Computed values

At the r2SCAN+rVV10 level, MoCl5 adsorbed on a full inhibitor layer of (dimethylamino)trimethylsilane (bound by SiMe3(NMe2) → SiC5H14N* + ½ H2; 2.0 per nm²), less one molecule per cell, on pristine Cu(100) (1.01 nm² cell) shows a nearest-neighbor distance from the molecule's Cl to surface Cu of 2.39 angstrom, a nearest-neighbor distance from the molecule's Mo to surface Cu of 2.65 angstrom, a height of the precursor's Mo relative to the undisturbed layer's topmost non-H atom of -2.4 angstrom and an adsorbate net charge from Bader analysis of -1.47 e.